First-principles data

Calculations on a 4-layer stack of InSe in AbbA BaaB AccA CaaC stacking (sites lettered from the bottom, anions in capitals) with rev-vdW-DF2 (remark: not checked against measurements) yield a VBM energy with the top-side vacuum level set to zero of -5.651 eV and a CB edge position vs. top vacuum level of -5.036 eV.
With optB86b-vdW, we obtain for a 4-layer stack of BN in Ab Bc Ca Ac stacking (atomic planes listed from the bottom, A/B/C for anions and a/b/c for cations) (remark: not checked against measurements) a VBM energy with the top-side vacuum level set to zero of -5.718 eV and a CB edge position vs. top vacuum level of -1.694 eV.
Calculations on an R-stacked bilayer of trigonal prismatic WSe<sub>2</sub> with the top-layer anions directly above the bottom-layer metal atoms (8 GPa pressure applied perpendicular to the layers, first letter is the lowest site, anion sites in capitals) with rev-vdW-DF2 with spin-orbit coupling (remark: not checked against measurements) yield a VBM at Γ relative to the vacuum level above of -4.826 eV, a layer 1 contribution to the VBM (layers counted from the bottom) of 45 %, a layer 2 contribution to the VBM (layers counted from the bottom) of 55 %, a conduction band edge at a fraction 0.56 of the path from Γ to K with respect to the vacuum level above the slab of -4.047 eV, a proportion of the conduction-band-edge state localised in layer 1 from the bottom of 69 % and a proportion of the conduction-band-edge state localised in layer 2 from the bottom of 31 %.
Calculations on a stack of MoSe2, MoSe2 and WSe2 (bottom to top) in AbA BaB CbC stacking (registry given bottom first, anions in caps, strained to a shared lattice constant a) with r2SCAN+rVV10 (remark: not checked against measurements) yield a VBM at Γ relative to the vacuum level above of -5.183 eV, a layer 1 contribution to the VBM (layers counted from the bottom) of 16 %, a layer 2 contribution to the VBM (layers counted from the bottom) of 56 %, a layer 3 contribution to the VBM (layers counted from the bottom) of 28 %, a conduction band edge at a fraction 0.56 of the path from Γ to K with respect to the vacuum level above the slab of -3.967 eV and a proportion of the conduction-band-edge state localised in layer 1 from the bottom of 40 %.